Computed values

Calculations on H abstraction from H₂O* to give OH* and H* on Ru(0001) bearing 1.3 PhEt per nm² (1.59 nm² cell, PhEt: ethylbenzene) with rev-vdW-DF2 (remark: not checked against measurements) yield a reaction energy for separately adsorbed reactants and products of -0.49 eV.
With r²SCAN+rVV10//rev-vdW-DF2, we obtain for the reaction Ti(N(CH3)2)* + H* → Ti* + HN(CH3)2* on Si-terminated C49-TiSi2(021) (axes a < c < b) (remark: this method puts whole depositions too far uphill) a reaction energy for separately adsorbed reactants and products of 0.77 eV.
With r²SCAN+rVV10, we obtain for the reaction HfCp(NMe2)3 → C11H22HfN3* + H* (by C-H scission, on the surface's metal atoms; HfCp(NMe2)3 = (cyclopentadienyl)tris(dimethylamido)hafnium) on tungsten (110) surface with an ordered (2×1) oxygen adlayer in three-fold hollows at half-monolayer coverage (1.13 nm² cell) (remark: not checked against measurements) a ΔE, separated reactants → adsorbed products of -2.17 eV.
Calculations on the reaction C2H6* → 2 CH3* on Mo(321) with rev-vdW-DF2 (remark: not checked against measurements) yield a reaction energy for separately adsorbed reactants and products of -1.05 eV.
Calculations on the reaction CH2CH2OH* → CH2CHOH* + H* on Pt(111) with r²SCAN+rVV10//rev-vdW-DF2 (remark: not checked against measurements) yield a reaction energy for separately adsorbed reactants and products of -0.42 eV.
With r²SCAN+rVV10//rev-vdW-DF2, we obtain for the reaction cyclo[C(CH2CH3)(SiH)CHCHCHCH]* → cyclo[C(CH2CH3)(Si)CHCHCHCH]* + H* on Ni/Si-terminated NiSi(010) (axes b < a < c) (remark: not checked against measurements) a reaction energy for separately adsorbed reactants and products of -0.10 eV.
Calculations on the reaction O-H* + AlCl3 → O-AlCl2* + HCl (first ligand exchange) on amorphous HfO₂ with 6.7 OH/nm² (1.19 nm² cell) with r²SCAN+rVV10 (remark: not checked against measurements; one patch of a glass that a learned potential made) yield an overall reaction energy, from separated reactants to separated products of -1.67 eV, a ΔE_rxn from the separated reactants to the separated products, at the most favourable site found of -1.97 eV, a reaction energy from separated reactants to adsorbed products, before desorption of -2.17 eV and an energy needed to release the adsorbed product into the gas phase of 0.50 eV.
With r²SCAN+rVV10, we obtain for the reaction SiH3Me → SiH2Me* + H* (opening one of the surface's Si-Si bonds; SiH3Me = methylsilane) on Cl/Si(100)-(2×1) at one Cl per dimer atom (1.18 nm² cell) (remark: not checked against measurements) a ΔE, separated reactants → adsorbed products of 0.76 eV.
Calculations on the reaction [C4H7O2]* + HfCl4 → Cl* + [C4H7O2]HfCl3 at a full inhibitor layer of butanoic acid (bound by nPrCOOH + NH2* → C4H7O2* + NH3; 4.3 per nm²) on amorphous Si₃N₄ surface with 4.3 NH₂ nm⁻² and 4.3 NH nm⁻² (1.16 nm² cell) with rev-vdW-DF2//r²SCAN+rVV10 (remark: not checked against measurements; its edge-sharing tetrahedra may be unusually reactive; one patch of a glass that a learned potential made; the separated products may be too high; the slab has a lower form) yield an energy of the separated products relative to the separated reactants of 0.20 eV.
With r²SCAN+rVV10//rev-vdW-DF2, we obtain for the reaction Ti(CH3CH(CH3)O)3N* + H* → Ti(CH3CH(CH3)O)2N* + CH3CH(CH3)OH* on N/Ti-terminated TiN(100) (remark: this method puts whole depositions too far uphill) a reaction energy for separately adsorbed reactants and products of 1.22 eV.
With r²SCAN+rVV10//rev-vdW-DF2, we obtain for CCCC_ad → 2 C2_ad on Al/Ir-terminated IrAl(110) (remark: not checked against measurements) a reaction energy for separately adsorbed reactants and products of -0.83 eV.
With r²SCAN+rVV10//rev-vdW-DF2, we obtain for the CHCHCHCHCHC* + O* → CCHCHCHCHC* + OH* step on the (111) surface of Rh (remark: not checked against measurements; the slab's lower magnetic state isn't used) a reaction energy for separately adsorbed reactants and products of 0.05 eV.
With rev-vdW-DF2, we obtain for the reaction CH3N* → CH2N* + H* on Al-terminated Al3Ta(110) (remark: not checked against measurements) a reaction energy for separately adsorbed reactants and products of 1.03 eV.
With rev-vdW-DF2, we obtain for Al(N(CH₃)₂)3 + CoCl₂ → Al(N(CH₃)₂)3Cl + CoCl (all species adsorbed, CoAl(110), Al/Co termination) (remark: this method puts whole depositions too far uphill; the program warned about an electronic state) a reaction energy for separately adsorbed reactants and products of 0.03 eV.
Calculations on the bond-breaking step that turns adsorbed RhH(PF₃)₂ into adsorbed Rh(PF₃)₂ plus hydrogen adatom on Al/Rh-terminated RhAl(110) with RPBE//rev-vdW-DF2 (remark: this method puts whole depositions too far uphill) yield a reaction energy for separately adsorbed reactants and products of -0.22 eV.
With RPBE//r²SCAN+rVV10, we obtain for the reaction O-H* + O-BCl2* → (O)2BCl* + HCl (later ligand exchange; following O-H* + BCl3 → O-BCl2* + HCl; the grafted B is bonded to one O of the surface) on SiO₂(101) surface (α-cristobalite) bearing 4.9 OH/nm² as single silanols (1.63 nm² cell) (remark: not checked against measurements) a reaction energy to the separated products of 0.19 eV, a ΔE(ads. products), pre-desorption reaction energy of 0.20 eV and an energy needed to release the adsorbed product into the gas phase of -0.01 eV.
Calculations on the reaction MoCl5 → MoCl4* + Cl* at a full inhibitor layer of (dimethylamino)trimethylsilane (bound by SiMe3(NMe2) → SiC5H14N* + ½ H2; 2.0 per nm²) on bare Co(0001) surface (1.47 nm² cell) with r²SCAN+rVV10 (remark: not checked against measurements; the inhibitors move aside, over an unknown barrier) yield a ΔE, separated reactants → adsorbed products of -4.31 eV.
Calculations on the reaction CCO* → C2* + O* on Cu(111) with RPBE//rev-vdW-DF2 (remark: not checked against measurements) yield a reaction energy for separately adsorbed reactants and products of 2.01 eV.
With optB88-vdW//rev-vdW-DF2, we obtain for the reaction CHC* → CH* + C* on the Si-terminated tetragonal MoSi₂(112) surface (remark: not checked against measurements; the surface itself rearranges) a reaction energy for separately adsorbed reactants and products of 0.55 eV.
Calculations on the elementary step AlCl₂F* + * → AlCl₂* + F* on Al₃Ti(110) with Al termination with optB88-vdW//rev-vdW-DF2 (remark: this method puts whole depositions too far uphill) yield a reaction energy for separately adsorbed reactants and products of 0.46 eV.
With r²SCAN+rVV10//rev-vdW-DF2, we obtain for the reaction EtCpH* → (EtCp)* + H* on Al-terminated RuAl(100) (EtCpH: 1-ethylcyclopentadiene) (remark: not checked against measurements) a reaction energy for separately adsorbed reactants and products of -0.01 eV.
With rev-vdW-DF2, we obtain for Al(CH₃)BrCl* dissociation to Al(CH₃)Cl* + Br* on the (110) face of the γ phase of TiAl, Al-terminated (remark: this method puts whole depositions too far uphill) a reaction energy for separately adsorbed reactants and products of 0.11 eV.
Calculations on the reaction Pt(MeCp)(CH3)2* → Pt(CH3)2* + (MeCp)* on Si-terminated PtSi(011) (axes b < a < c) with rev-vdW-DF2 (remark: this method puts whole depositions too far uphill; a pose with a barely broken bond is lower) yield a reaction energy for separately adsorbed reactants and products of -0.61 eV.
Calculations on the elementary step CH₃C(CH₃)NCHC* + * → CH₃C(CH₂)NCHC* + H* on CoSi₂(111) with Si termination with rev-vdW-DF2 (remark: not checked against measurements) yield a reaction energy for separately adsorbed reactants and products of 0.25 eV.
Calculations on the bond-breaking step that turns adsorbed C₂H₅ into adsorbed CH₃CH plus hydrogen adatom on Al/Ni-terminated NiAl(110) with RPBE//rev-vdW-DF2 (remark: not checked against measurements) yield a reaction energy for separately adsorbed reactants and products of 0.62 eV.
Calculations on the reaction CH2C* → CH2* + C* on Mo/N-terminated β-Mo2N(001) with optB88-vdW//rev-vdW-DF2 (remark: not checked against measurements) yield a reaction energy for separately adsorbed reactants and products of -0.12 eV.
Calculations on the reaction O-H* + Hf(NMe2)4 → O-Hf(NMe2)3* + HNMe2 (Hf(NMe2)4 = tetrakis(dimethylamido)hafnium) on amorphous MoO₃ surface bearing 4.1 OH groups per square nanometer, a model of the native oxide on Mo metal (1.46 nm² cell) with optB88-vdW//r²SCAN+rVV10 (remark: not checked against measurements; one patch of a glass that a learned potential made) yield an annealed-surface reaction energy, separated reactants to separated products of -2.04 eV.
With r²SCAN+rVV10//rev-vdW-DF2, we obtain for the reaction SiH3SiH2SiH2* → SiH3SiH2* + SiH2* on Si-terminated NiSi2(111) (remark: not checked against measurements) a reaction energy for separately adsorbed reactants and products of -0.32 eV.
Calculations on the formation of TaNBr* and HBr* from TaNBr₂* and H* on the nitrogen-terminated (101̄1) facet of ε-TaN with rev-vdW-DF2 (remark: this method puts whole depositions too far uphill) yield a reaction energy for separately adsorbed reactants and products of 2.57 eV.
With r²SCAN+rVV10//rev-vdW-DF2, we obtain for the reaction ScCp2* + H* → Sc(Cp)* + CpH* on Al/Sc-terminated Al3Sc(111) (remark: this method puts whole depositions too far uphill) a reaction energy for separately adsorbed reactants and products of 0.79 eV.
With rev-vdW-DF2, we obtain for the decomposition of surface-bound SiH₃SiH₂SiH₂ to surface-bound SiH₂SiH₂ and SiH₃ on silicon-terminated Mo₅Si₃(110) (remark: not checked against measurements; a bond is so stretched that an adsorbate may be little more than its pieces) a reaction energy for separately adsorbed reactants and products of -1.04 eV.